When interstitial H in amorphous InGaZnO4 (cooled at 270 K/ps) (mean over 7 sites with 2 In + 1 Zn around the hydroxyl's O) is calculated with HSE06 hybrid DFT (remark: a learned potential made the glass; not checked against measurements), the minimum single-hop proton migration barrier to another O, q = +1 is 0.72 eV.